Calculated properties

Mg₂Mn₃O₈ in P6₃mc; DFT (r2SCAN) (remark: doubtful: the cells may differ in a second way, such as a distortion that only some of them made, so their differences needn't come from the stated change); crystal density 4.300 g cm⁻³; mean nearest-neighbor separation 1.902 Å; a-axis length 5.731 Å; lattice constant c 9.270 Å; Mn-site bond length averaged over the 6 nearest neighbours 1.904 Å
FrOsF₆ in R3̄m, (101̄0)-plane biaxial strain: -2%; hybrid DFT (HSE06); lattice constant c 8.264 Å; crystal density 5.386 g cm⁻³; mean nearest-neighbor separation 2.047 Å; shortest bond length from F to its first coordination sphere 1.879 Å; maximum first-shell F–neighbour separation r_max 1.880 Å; strain perpendicular to the (101̄0) plane 1.641 %
SnPbGe₂Si₈ in P1, (010)-plane biaxial strain: -1.2%; DFT-PBEsol; cell volume per atom 22.4 A^3/atom
KFeF₆ in R3̄m; DFT (r2SCAN); direction-averaged hole mass mh (harmonic mean) 3.717 m0; maximum site-projected spin moment 2.404 μB
LaYO₂H₂ in P4̄m2, superlattice, 1/1 stacking; r2SCAN+D3(BJ); cell volume per atom 13.6 A^3/atom
Zr₂AgCu in P4mm; hybrid DFT (HSE06); formation enthalpy -0.12 eV per atom
Li₃MgZn₆Al₂ in R3m; r2SCAN+D3(BJ); cell volume per atom 15.6 A^3/atom
B₅N₄P in I4̄; PET-MAD-S 1.6+D3(BJ) (machine-learned potential); arithmetic mean of the Voigt and Reuss shear moduli 302.3 GPa; aggregate Young's modulus Y (VRH) 673.9 GPa; elastic constant C11 658.5 GPa; elastic constant C12 84.98 GPa; elastic constant C13 130.3 GPa; elastic constant C33 615.0 GPa
In₂AlP₂As in P3m1, (0001)-plane biaxial strain: -1.5%; DFT-PBEsol; cell volume per atom 24.0 A^3/atom
YRbO2 in R-3m; hybrid DFT (HSE06); crystal density 4.403 g cm⁻³; mean nearest-neighbor separation 2.367 Å; a-axis length 3.507 Å; lattice constant c 21.93 Å; Rb-site bond length averaged over the 2 nearest neighbours 2.550 Å [experiment: a = 3.48, c = 19.5 Å (α-NaFeO2 type)]
LiSb3O4Br2 in Amm2; SevenNet-l3i5+D3(BJ) (machine-learned potential); lowest zone-center optical phonon frequency (negative if imaginary) 59.90 cm^-1
Be₂SnGeP₄ in I4̄, in the unit cell of Be₂SnSiP₄; DFT-PBEsol; calculated minimum direct band gap 0.981 eV